We ran LAK on r2SCAN geometries on an O atom (bonded to 1 In, 2 Ga and 1 Zn; 2.87 Å from the defect) at an O vacancy holding one H (charge +1; as H on metal; the missing O was bonded to 2 In, 1 Ga and 1 Zn; nearest metals Ga at 1.6 Å, Zn at 2.0 Å, In at 2.2 Å, In at 2.6 Å and Zn at 3.3 Å) in amorphous InGaZnO$_4$ cooled from the melt at 3 K/ps (remark: such values missed their lab check; a learned potential made the glass) and found that its NQCC C_Q for ¹⁷O is 1.81 MHz.